Computed values

formula, space group, system, method, remark, result
K₃ScCl₆, R3̄, "Sc-site Ti (TiSc), 1 in every 4 substituted", HSE06, -, substitution energy 1.9 eV
Cd₆S₄SeTe, R3, "Cd-site In (InCd) (next to 3 S and 1 Se), 1 in every 12 substituted", PBEsol, "doubtful: the moment doesn't fit the electron count, so bands are partly filled on this k-mesh", net spin moment of the cell 0.778 μB; largest spin moment on one atom 0.173 μB
MoRu₃Si₂(110) surface, P4/mmm, 8.1-Å-thick slab, PBEsol, -, surface energy 2.5 J/m2
In4GaAl3N8, Pm, "Cd substituting for In (site 2 of 4), 1 in 8", rev-vdW-DF2, doubtful: it includes the strain energy of another functional's geometry, substitution energy 2.0 eV